Relaxed structures from a DFT study of the In vacancy at the P core of the perfect 60° dislocation in InP (F-43m)

They can include metastable forms and reference structures, such as a clean host or a free molecule. Learned potentials proposed many of the starting structures, and made any amorphous part.

The defect in the dipole's cell (In287P288, charge +1), relaxed in r2SCAN:
575
Lattice="19.6787 -20.5315 -0.9592 23.5939 20.5315 0.4259 0 0 16.707" pbc="T T T"
In 18.701 -3.038 -0.296
P 23.888 -3.86 -0.102
In 26.311 -2.998 -0.08
P 16.223 -4.104 -0.004
P 21.708 -7.269 0.11
P 29.1 -7.193 0.124
In 24.112 -6.419 0.069
P 31.578 -3.574 0.083
P 21.529 -17.552 0.211
In 23.983 -16.675 0.192
P 24.147 -14.106 0.219
In 26.591 -13.266 0.221
P 26.654 -10.678 0.182
In 21.78 -9.831 0.199
In 29.087 -9.805 0.21
In 31.529 -6.229 0.185
P 11.465 -0.721 0.21
In 16.804 -16.704 0.284
In 19.345 -13.263 0.273
P 19.385 -10.707 0.276
In 16.871 -6.582 0.296
P 16.954 -14.152 0.363
In 34.215 -2.902 0.41
In 14.63 -10.002 0.474
In 12.216 -3.13 0.528
P 12.226 -10.751 0.572
P 14.557 -7.501 0.586
P 42.179 -0.481 0.585
In 37.465 0.421 0.623
In 9.885 -6.619 0.694
P 34.991 -0.421 0.7
P 7.463 -7.327 0.787
P 9.911 -4.13 0.787
P 37.997 2.94 0.784
In 5.447 -2.949 0.925
In 35.845 7.269 0.912
In 33.441 4.048 0.951
P 33.431 6.551 1.019
P 6.099 -0.453 1.131
In 1.371 0.441 1.09
In 8.621 0.381 1.145
P 31.084 3.167 1.076
In 31.045 10.689 1.129
P 9.229 2.898 1.186
P 11.784 6.261 1.249
In 28.669 7.346 1.188
P 14.226 9.824 1.25
P 28.647 9.871 1.223
In 11.799 3.624 1.283
P 26.318 6.407 1.31
In 14.201 7.21 1.313
P 21.511 9.798 1.344
In 16.667 10.667 1.322
In 23.913 10.68 1.314
P 16.753 13.25 1.326
In 26.392 14.143 1.309
P 16.846 2.941 1.438
In 26.436 3.86 1.36
P 19.124 6.373 1.378
In 21.531 7.236 1.37
P 23.994 13.238 1.354
In 19.206 14.082 1.37
P 19.442 16.644 1.439
P 26.622 16.692 1.397
In 21.911 17.529 1.442
P 14.899 -0.599 1.452
P 24.091 2.934 1.466
In 19.258 3.807 1.469
In 17.225 0.391 1.604
P 22.093 -0.484 1.677
P 29.309 -0.432 1.703
In 24.476 0.396 1.685
P 20.073 -3.879 1.857
In 22.51 -3.022 1.897
P 27.663 -3.812 2.038
In 31.413 0.84 2.025
In 30.112 -2.905 2.103
P 25.375 -7.248 2.167
In 20.471 -6.41 2.179
In 27.799 -6.388 2.19
In 15.442 -3.05 2.196
In 20.351 -16.682 2.298
In 22.94 -13.243 2.302
P 22.999 -10.678 2.282
P 30.29 -10.728 2.31
In 25.417 -9.821 2.256
P 32.747 -7.167 2.296
P 17.934 -17.592 2.361
P 20.528 -14.125 2.35
In 18.201 -9.887 2.385
P 18.126 -7.341 2.355
In 15.817 -13.3 2.482
In 35.224 -6.398 2.452
P 35.413 -3.819 2.505
P 15.83 -10.77 2.555
In 13.37 -6.514 2.626
In 37.94 -3.01 2.572
In 11.06 -9.93 2.684
P 13.188 -3.988 2.703
P 38.568 -0.499 2.7
In 41.021 0.41 2.668
P 11.023 -7.421 2.783
In 34.041 0.67 2.835
In 6.33 -6.449 2.892
In 8.861 -3.195 2.915
In 36.945 3.898 2.888
P 6.45 -3.913 3.008
P 34.549 3.15 3.02
P 37.011 6.423 2.986
In 32.261 7.362 3.126
P 2.48 -0.442 3.19
In 4.95 0.449 3.208
P 5.483 2.984 3.244
In 29.914 4.034 3.178
P 32.229 9.873 3.205
P 9.549 -0.735 3.308
In 7.988 3.789 3.267
P 8.111 6.374 3.274
P 29.871 6.542 3.263
In 10.575 7.183 3.329
In 13.019 10.741 3.324
In 27.472 10.718 3.323
In 13.548 0.26 3.416
P 13.136 2.838 3.388
P 15.46 6.366 3.418
In 25.126 7.27 3.403
P 17.882 9.802 3.416
P 25.093 9.82 3.398
In 20.307 10.655 3.433
P 27.523 13.256 3.388
P 27.64 2.997 3.452
In 15.552 3.782 3.499
In 22.893 3.83 3.545
P 22.744 6.384 3.463
In 17.886 7.227 3.457
P 20.397 13.221 3.457
In 22.819 14.098 3.45
P 23.063 16.654 3.525
In 25.492 17.569 3.499
P 20.508 2.959 3.577
P 18.516 -0.472 3.72
P 25.734 -0.482 3.804
In 20.892 0.417 3.755
In 28.058 0.482 3.75
P 23.865 -3.858 4.014
In 19.053 -2.991 4.034
In 26.294 -3.004 4.066
In 24.111 -6.412 4.238
P 16.732 -3.923 4.206
P 21.71 -7.266 4.27
P 29.098 -7.191 4.297
P 31.578 -3.574 4.256
P 21.504 -17.553 4.382
In 23.949 -16.653 4.355
P 24.137 -14.09 4.39
In 26.579 -13.244 4.383
P 26.649 -10.662 4.352
In 21.785 -9.831 4.368
In 29.087 -9.803 4.382
In 16.916 -6.466 4.426
In 31.529 -6.229 4.358
In 16.81 -16.717 4.47
In 19.356 -13.284 4.454
P 19.4 -10.731 4.46
P 11.435 -0.608 4.453
P 16.961 -14.166 4.561
In 14.637 -9.88 4.634
In 34.218 -2.902 4.585
P 14.568 -7.346 4.689
P 12.258 -10.735 4.75
In 12.038 -3.062 4.783
P 42.126 -0.484 4.757
In 37.479 0.419 4.802
In 9.846 -6.617 4.884
P 35.002 -0.423 4.879
P 7.436 -7.34 4.974
P 9.794 -4.123 5.046
P 37.998 2.94 4.965
In 5.425 -2.953 5.124
In 33.447 4.056 5.132
In 35.865 7.281 5.092
P 33.446 6.561 5.198
P 6.057 -0.454 5.321
In 1.289 0.449 5.252
P 31.088 3.176 5.256
In 31.036 10.675 5.31
In 8.582 0.389 5.364
P 9.199 2.901 5.377
P 11.777 6.244 5.431
In 28.672 7.344 5.366
P 14.222 9.821 5.428
P 28.639 9.868 5.402
In 11.779 3.596 5.453
In 26.453 3.871 5.537
P 26.323 6.414 5.488
In 14.191 7.206 5.489
In 21.53 7.242 5.549
P 21.508 9.802 5.523
In 16.663 10.664 5.5
In 23.909 10.681 5.494
P 16.75 13.248 5.504
P 23.989 13.237 5.534
In 19.203 14.078 5.549
In 26.387 14.137 5.491
P 14.89 -0.558 5.639
P 16.843 2.947 5.621
P 24.11 2.954 5.643
In 19.258 3.819 5.648
P 19.122 6.382 5.557
P 19.436 16.64 5.619
P 26.607 16.686 5.583
In 21.903 17.52 5.624
In 17.251 0.396 5.773
P 22.163 -0.472 5.861
P 29.309 -0.426 5.879
In 24.525 0.423 5.869
P 20.308 -3.868 6.131
In 22.681 -2.999 6.119
P 27.653 -3.806 6.201
In 15.504 -3.009 6.227
In 31.418 0.844 6.188
P 25.374 -7.242 6.34
In 30.105 -2.903 6.271
In 25.418 -9.817 6.435
In 20.508 -6.418 6.363
In 27.798 -6.381 6.363
P 17.94 -17.6 6.548
In 20.356 -16.686 6.488
P 20.536 -14.129 6.538
In 22.945 -13.241 6.486
P 23 -10.673 6.46
P 30.285 -10.724 6.484
In 18.209 -9.87 6.547
P 18.144 -7.326 6.487
P 32.744 -7.165 6.473
In 35.221 -6.399 6.629
In 15.809 -13.249 6.65
P 15.817 -10.706 6.716
P 35.409 -3.82 6.683
In 13.389 -6.484 6.785
P 13.255 -3.948 6.827
In 37.935 -3.011 6.752
In 11.072 -9.924 6.853
P 11.048 -7.415 6.939
P 38.57 -0.501 6.886
In 41.025 0.405 6.869
In 34.043 0.674 7.008
In 6.325 -6.457 7.085
In 36.948 3.909 7.068
P 6.42 -3.92 7.218
In 8.819 -3.194 7.199
P 34.553 3.156 7.2
P 37.016 6.437 7.172
P 2.384 -0.438 7.348
In 4.803 0.48 7.315
In 32.27 7.369 7.304
P 5.432 2.993 7.403
In 7.92 3.839 7.418
In 29.921 4.043 7.36
P 8.094 6.41 7.437
P 29.879 6.551 7.442
P 32.239 9.881 7.382
In 10.569 7.186 7.505
In 13.015 10.742 7.501
In 27.472 10.719 7.504
P 9.455 -0.711 7.579
P 13.105 2.847 7.595
P 27.648 3.006 7.633
P 15.451 6.368 7.598
P 22.75 6.393 7.639
In 17.882 7.23 7.637
In 25.131 7.275 7.581
P 17.88 9.804 7.595
P 25.094 9.824 7.577
In 20.306 10.656 7.614
P 20.397 13.221 7.637
P 27.518 13.256 7.573
In 22.82 14.096 7.634
In 13.671 0.331 7.673
P 20.523 2.967 7.747
In 15.547 3.789 7.685
In 22.905 3.841 7.719
P 23.061 16.651 7.71
In 25.493 17.559 7.693
P 18.57 -0.466 7.874
In 20.937 0.428 7.917
In 28.075 0.494 7.936
P 25.754 -0.475 7.995
P 16.815 -3.957 8.209
P 23.934 -3.851 8.25
In 19.118 -2.975 8.207
In 26.345 -2.994 8.27
In 24.129 -6.411 8.424
P 31.571 -3.57 8.431
P 26.648 -10.662 8.534
P 21.728 -7.267 8.462
P 29.094 -7.185 8.473
In 31.526 -6.225 8.535
P 21.513 -17.551 8.576
In 16.81 -16.701 8.641
In 23.96 -16.664 8.554
P 24.142 -14.096 8.576
In 19.356 -13.267 8.631
In 26.581 -13.248 8.574
P 19.399 -10.711 8.635
In 21.791 -9.829 8.55
In 29.085 -9.798 8.557
In 16.942 -6.483 8.571
P 11.459 -0.757 8.553
P 16.959 -14.146 8.72
In 14.631 -9.825 8.814
In 34.212 -2.899 8.761
P 12.259 -10.7 8.938
P 14.564 -7.283 8.879
In 12.145 -3.206 9.014
P 42.149 -0.487 8.954
In 37.473 0.423 8.981
In 9.88 -6.669 9.063
P 34.997 -0.42 9.056
P 38.002 2.944 9.142
P 7.453 -7.337 9.156
P 9.872 -4.178 9.239
In 33.453 4.069 9.313
In 35.869 7.312 9.276
In 5.449 -2.983 9.359
P 5.817 -0.436 9.436
P 31.094 3.189 9.44
P 33.453 6.576 9.379
In 1.323 0.45 9.478
In 8.194 0.448 9.497
P 9.076 2.913 9.506
In 28.675 7.35 9.544
In 31.043 10.679 9.489
P 11.754 6.222 9.598
P 14.216 9.815 9.604
P 28.646 9.873 9.58
In 11.683 3.533 9.655
In 26.452 3.874 9.716
P 19.132 6.392 9.732
P 26.326 6.418 9.667
In 14.167 7.196 9.665
In 21.539 7.249 9.726
P 21.516 9.809 9.703
In 16.658 10.661 9.678
In 23.918 10.685 9.676
P 16.747 13.246 9.681
P 23.996 13.241 9.718
In 19.199 14.077 9.728
In 26.395 14.139 9.682
P 14.993 -0.587 9.766
P 16.865 2.96 9.789
P 24.109 2.956 9.82
In 19.274 3.83 9.815
P 19.432 16.639 9.797
P 26.62 16.686 9.785
In 21.897 17.522 9.805
In 17.307 0.412 9.91
In 24.521 0.423 10.05
P 22.153 -0.467 10.052
P 29.317 -0.42 10.064
In 15.588 -3.136 10.209
P 20.292 -3.862 10.336
In 22.67 -2.994 10.317
P 27.67 -3.803 10.406
In 31.419 0.859 10.382
P 25.378 -7.242 10.531
In 20.507 -6.414 10.543
In 27.802 -6.38 10.548
In 30.117 -2.897 10.461
P 11.238 0.229 10.526
P 23.001 -10.674 10.643
In 25.42 -9.817 10.619
P 32.743 -7.161 10.649
P 17.939 -17.591 10.718
In 20.355 -16.677 10.672
P 20.533 -14.119 10.715
In 22.946 -13.24 10.667
P 30.286 -10.716 10.661
In 18.212 -9.845 10.727
P 18.138 -7.299 10.674
In 15.814 -13.247 10.815
In 35.221 -6.395 10.805
P 15.827 -10.705 10.869
P 35.407 -3.817 10.858
In 37.933 -3.008 10.929
In 11.088 -9.86 11.049
In 13.399 -6.379 11.002
In 41.024 0.412 11.046
P 38.57 -0.498 11.062
P 11.068 -7.348 11.163
P 13.354 -3.824 11.171
In 34.046 0.678 11.187
In 36.951 3.915 11.242
In 6.377 -6.411 11.277
P 37.021 6.443 11.345
P 6.625 -3.879 11.402
P 9.45 -0.665 11.4
P 34.558 3.16 11.377
In 9.119 -3.245 11.488
In 29.92 4.057 11.539
In 32.279 7.395 11.484
P 2.45 -0.438 11.57
In 13.583 0.386 11.645
In 4.904 0.471 11.623
P 5.461 2.997 11.609
In 7.955 3.828 11.622
P 8.103 6.404 11.633
P 29.888 6.567 11.621
P 32.262 9.91 11.561
P 13.15 2.935 11.741
In 10.572 7.197 11.662
In 13.016 10.747 11.674
In 27.494 10.737 11.687
P 27.649 3.011 11.811
P 15.467 6.391 11.767
P 22.753 6.393 11.818
In 17.894 7.238 11.812
In 25.135 7.282 11.761
P 17.886 9.81 11.773
P 25.112 9.833 11.757
In 20.31 10.659 11.792
P 20.397 13.223 11.815
P 27.566 13.278 11.752
In 22.819 14.099 11.812
P 20.516 2.966 11.924
In 15.579 3.817 11.85
In 22.901 3.839 11.897
P 23.053 16.655 11.889
In 25.477 17.571 11.873
P 18.527 -0.46 12.054
In 20.905 0.428 12.103
In 28.068 0.496 12.115
P 25.747 -0.476 12.176
P 16.726 -3.892 12.416
In 19.046 -2.968 12.383
P 23.904 -3.853 12.451
In 26.324 -2.995 12.46
P 21.715 -7.268 12.647
In 24.118 -6.413 12.609
P 31.578 -3.57 12.616
In 23.966 -16.656 12.743
P 26.651 -10.665 12.716
In 21.787 -9.83 12.731
In 29.087 -9.8 12.738
P 29.099 -7.187 12.655
In 16.926 -6.415 12.749
In 31.529 -6.226 12.714
P 21.516 -17.546 12.755
In 16.81 -16.702 12.815
P 24.143 -14.092 12.757
In 19.352 -13.26 12.808
In 26.586 -13.249 12.76
P 19.392 -10.704 12.813
P 16.96 -14.149 12.887
In 34.216 -2.9 12.94
In 14.646 -9.864 12.973
P 14.591 -7.329 13.025
P 12.267 -10.71 13.108
P 42.15 -0.479 13.131
P 35.002 -0.421 13.231
In 37.476 0.423 13.157
P 7.563 -7.248 13.338
In 9.955 -6.351 13.259
P 38.003 2.943 13.314
In 14.548 -2.99 13.428
In 35.868 7.304 13.449
P 10.498 -3.902 13.47
In 5.477 -2.954 13.458
In 33.45 4.067 13.487
P 6.2 -0.451 13.621
In 8.757 0.406 13.633
P 31.091 3.186 13.613
P 33.452 6.574 13.554
In 1.324 0.452 13.66
P 9.249 2.935 13.695
In 28.689 7.38 13.721
In 31.094 10.758 13.666
P 14.664 -0.472 13.802
In 11.819 3.675 13.819
P 11.786 6.294 13.78
P 26.339 6.428 13.843
In 14.209 7.225 13.843
P 14.227 9.835 13.78
P 28.692 9.911 13.758
In 23.913 10.68 13.849
In 26.402 14.146 13.843
In 26.449 3.879 13.893
P 19.115 6.354 13.909
In 21.523 7.227 13.903
P 21.511 9.792 13.878
In 16.668 10.673 13.855
P 24.002 13.239 13.887
P 16.75 13.255 13.857
In 19.202 14.084 13.904
P 26.644 16.697 13.928
In 17.129 0.331 14.035
P 16.823 2.906 13.961
P 24.105 2.95 13.997
In 19.242 3.781 13.997
P 19.432 16.645 13.974
In 21.896 17.529 13.984
P 22.129 -0.479 14.224
P 29.311 -0.424 14.24
In 24.503 0.414 14.228
P 20.197 -3.883 14.51
In 22.599 -3.006 14.506
P 27.665 -3.808 14.583
In 30.114 -2.899 14.639
In 31.414 0.855 14.553
P 25.378 -7.248 14.707
In 20.472 -6.434 14.725
In 27.802 -6.384 14.726
In 20.354 -16.675 14.846
In 22.943 -13.24 14.847
P 22.999 -10.675 14.821
P 30.29 -10.715 14.84
In 25.419 -9.822 14.798
P 32.747 -7.161 14.827
P 17.937 -17.588 14.895
P 20.53 -14.118 14.889
In 18.195 -9.842 14.903
P 18.093 -7.292 14.862
In 15.814 -13.269 14.987
P 15.821 -10.733 15.045
In 35.224 -6.394 14.983
P 35.41 -3.816 15.037
In 37.935 -3.006 15.107
In 11.102 -9.845 15.205
In 13.531 -6.548 15.209
P 38.571 -0.497 15.24
In 41.024 0.413 15.225
P 11.12 -7.321 15.293
In 8.938 -3.263 15.347
In 6.342 -6.435 15.417
In 34.04 0.672 15.357
In 36.948 3.905 15.415
P 6.501 -3.905 15.534
P 34.555 3.152 15.549
P 37.016 6.431 15.517
P 14.212 -4.078 15.687
P 2.529 -0.44 15.706
In 5.021 0.443 15.711
In 29.919 4.057 15.711
In 32.281 7.402 15.654
P 32.274 9.921 15.736
P 9.571 -0.77 15.789
P 5.502 2.986 15.768
In 8.006 3.794 15.796
P 8.117 6.379 15.803
P 29.89 6.568 15.794
P 13.14 2.843 15.923
P 15.463 6.364 15.946
In 10.574 7.202 15.86
In 25.118 7.261 15.932
P 17.884 9.801 15.946
P 25.098 9.814 15.928
In 13.02 10.748 15.855
In 27.478 10.721 15.851
P 27.537 13.259 15.919
In 13.545 0.265 15.973
P 27.647 3.01 15.985
In 15.556 3.78 16.026
P 22.736 6.36 15.992
In 17.889 7.225 15.987
In 20.309 10.656 15.964
P 20.401 13.222 15.987
In 22.824 14.102 15.98
In 25.507 17.576 16.023
P 20.482 2.91 16.103
In 22.87 3.799 16.073
P 23.073 16.659 16.054
P 18.389 -0.499 16.197
P 25.74 -0.479 16.347
In 20.816 0.352 16.256
In 28.062 0.494 16.288
